First-principles data

crystal & symmetry & theory & computed E$_{gap}$ [eV] \\
\hline
orthorhombic Al$_{5}$N$_{4}$ & #36 & r2SCAN & 0.0 \\